DFT results

[SCAN+rVV10] Al5GaP5As (P1, triclinic) (remark: doubtful: it includes the strain energy of another functional's geometry): energy of mixing from Ga6P5As and Al6P5As in the C2 structure = 3.858 meV/atom